Formula & Space group & System & Method & Remark & Result \\
\hline
(100)-oriented tetragonal Ru$_{3}$Ga surface & No. 139 & thickness t = 7.4 Å & rev-vdW-DF2 & - & average DOS within approximately ±0.2 eV of the Fermi level 1.425 states/eV per atom \\
(110)-oriented cubic Ta$_{2}$ReRu surface & No. 225 & thickness t = 4.5 Å & DFT (PBEsol) & - & average DOS within approximately ±0.2 eV of the Fermi level 0.729 states/eV per atom \\
(11$\bar{2}$0)-oriented hexagonal Ag$_{2}$O surface & - & thickness t = 6.2 Å & DFT (r2SCAN) & - & average DOS within approximately ±0.2 eV of the Fermi level 0.703 states/eV per atom \\
CoRu & - & (001) film, about 12 Å thick, with Al for the outermost Ru & DFT (r2SCAN) & - & average DOS within approximately ±0.2 eV of the Fermi level 1.002 states/eV per atom; spin polarization ratio near the Fermi energy -7.96 %; largest single-site spin moment (m$_{max}$) 1.807 μB \\
Sr2LaTaAs4 & C2/m & (100) surface, 7.1 Å film & vdW-DF2 & - & average DOS within approximately ±0.2 eV of the Fermi level 0.518 states/eV per atom \\
(11$\bar{2}$0)-oriented rhombohedral CoCu surface & No. 166 & thickness t = 4.9 Å & DFT (PBEsol) & - & average DOS within approximately ±0.2 eV of the Fermi level 0.998 states/eV per atom; spin polarization ratio near the Fermi energy -60.81 %; largest single-site spin moment (m$_{max}$) 1.823 μB \\
ScIn3C3 & P-6m2 & - & DFT (PBEsol) & - & average DOS within approximately ±0.2 eV of the Fermi level 0.652 states/eV per atom; G$_{Hill}$ 23.21 GPa; aggregate Young's modulus Y (VRH) 64.32 GPa; elastic stiffness constant C$_{11}$ 160.4 GPa; elastic stiffness constant C$_{12}$ 111.6 GPa; elastic stiffness constant C$_{13}$ 52.86 GPa \\
Ti3CN2 & P-3m1 & - & DFT (PBE) & doubtful: the average over energy may be far from the value at the Fermi level itself, and can even change the other way & average DOS within approximately ±0.2 eV of the Fermi level 0.370 states/eV per atom \\
D022 TiAl$_{3}$ & - & - & DFT (r2SCAN) & - & average DOS within approximately ±0.2 eV of the Fermi level 0.400 states/eV per atom; average Fermi velocity 5.020 10⁵ m/s \\
tetragonal NbSiAs & No. 129 & - & r²SCAN+D3(BJ)-ATM & - & average DOS within approximately ±0.2 eV of the Fermi level 0.184 states/eV per atom \\
vulcanite (CuTe) & No. 59 & - & DFT-LDA & - & average DOS within approximately ±0.2 eV of the Fermi level 0.366 states/eV per atom; average Fermi velocity 6.807 10⁵ m/s \\
(11$\bar{2}$0)-oriented hexagonal HfMoN$_{2}$ surface & No. 187 & thickness t = 7.4 Å & DFT (PBE) & - & average DOS within approximately ±0.2 eV of the Fermi level 0.656 states/eV per atom \\
Mg2ZnPd & Fm-3m & (110) surface, 11.4 Å film & rev-vdW-DF2 & - & average DOS within approximately ±0.2 eV of the Fermi level 0.396 states/eV per atom \\
PtPdGe2 & Pmc21 & (010) surface, 12.3 Å film & BLYP & - & average DOS within approximately ±0.2 eV of the Fermi level 0.464 states/eV per atom \\
(11$\bar{2}$0)-oriented trigonal CSi$_{3}$ surface & No. 156 & thickness t = 10.1 Å & DFT (r2SCAN) & - & average DOS within approximately ±0.2 eV of the Fermi level 0.106 states/eV per atom \\
(001)-oriented tetragonal W$_{2}$Mo surface & No. 139 & thickness t = 18.9 Å & DFT (PBEsol) & - & average DOS within approximately ±0.2 eV of the Fermi level 0.790 states/eV per atom \\
monoclinic NbReSi$_{4}$ & No. 12 & - & DFT (PBE) & - & average DOS within approximately ±0.2 eV of the Fermi level 0.194 states/eV per atom \\
(010)-oriented orthorhombic TiCoNi$_{2}$Al$_{2}$ surface & No. 38 & thickness t = 6.1 Å & DFT (r2SCAN) & doubtful: the cell's symmetry or starting geometry may have kept it from a lower structure & average DOS within approximately ±0.2 eV of the Fermi level 0.770 states/eV per atom \\
(110)-oriented tetragonal Au$_{3}$Cu surface & No. 123 & thickness t = 8.1 Å & DFT (PBEsol) & - & average DOS within approximately ±0.2 eV of the Fermi level 0.324 states/eV per atom \\
MoSi$_{2}$ & - & (001)-oriented film, roughly 8 angstroms thick & DFT (PBE) & doubtful & average DOS within approximately ±0.2 eV of the Fermi level 0.465 states/eV per atom \\
(100)-oriented MnP-type IrSi surface & No. 62 & thickness t = 8.3 Å & DFT (PBEsol) & - & average DOS within approximately ±0.2 eV of the Fermi level 0.626 states/eV per atom \\
Ta2AsP & Imm2 & (100) surface, 5.1 Å film & DFT (PBE) & - & average DOS within approximately ±0.2 eV of the Fermi level 0.639 states/eV per atom \\
(010)-oriented orthorhombic Fe$_{3}$Co surface & No. 65 & thickness t = 6.0 Å & DFT (r2SCAN) & - & average DOS within approximately ±0.2 eV of the Fermi level 0.686 states/eV per atom; spin polarization ratio near the Fermi energy -61.93 %; largest single-site spin moment (m$_{max}$) 2.995 μB \\
L10 TiAl & - & - & DFT-LDA & - & average DOS within approximately ±0.2 eV of the Fermi level 0.924 states/eV per atom; average Fermi velocity 3.649 10⁵ m/s \\
(110)-oriented fluorite-type CoSi$_{2}$ surface & - & thickness t = 3.8 Å & DFT (PBE) & - & average DOS within approximately ±0.2 eV of the Fermi level 0.638 states/eV per atom \\
monoclinic CoGe & - & - & DFT (PBE) & doubtful: the average over energy may be far from the value at the Fermi level itself, and can even change the other way & average DOS within approximately ±0.2 eV of the Fermi level 0.554 states/eV per atom \\
monoclinic HfZrSe$_{2}$Te$_{2}$ & No. 6 & - & DFT-LDA & - & average DOS within approximately ±0.2 eV of the Fermi level 0.230 states/eV per atom \\
W & Im-3m & (110) surface, 4.5 Å film & DFT (PBEsol) & - & average DOS within approximately ±0.2 eV of the Fermi level 0.983 states/eV per atom \\
CrB$_{2}$ & - & (11$\bar{2}$0)-oriented film, roughly 7 angstroms thick & DFT (PBEsol) & - & average DOS within approximately ±0.2 eV of the Fermi level 0.607 states/eV per atom; spin polarization ratio near the Fermi energy -9.39 %; largest single-site spin moment (m$_{max}$) 0.625 μB \\
(100)-oriented tetragonal LaMnFeGe$_{2}$ surface & No. 119 & thickness t = 4.1 Å & DFT (PBE) & - & average DOS within approximately ±0.2 eV of the Fermi level 0.899 states/eV per atom; spin polarization ratio near the Fermi energy -16.07 %; largest single-site spin moment (m$_{max}$) 3.214 μB \\
(100)-oriented monoclinic ZrTiSi$_{2}$ surface & No. 11 & thickness t = 5.1 Å & DFT (r2SCAN) & - & average DOS within approximately ±0.2 eV of the Fermi level 0.634 states/eV per atom \\
PtSi & - & (010)-oriented film, ~7 Å thick, outermost Pt replaced by Ti & DFT-LDA & - & average DOS within approximately ±0.2 eV of the Fermi level 0.739 states/eV per atom; largest single-site spin moment (m$_{max}$) 0.000 μB \\